DFT results

crystal, space group, method, bulk modulus [GPa]
ZnBeTe2, P-4m2, r2SCAN+rVV10, 56
HfTa3C2, P-3m1, r²SCAN, 233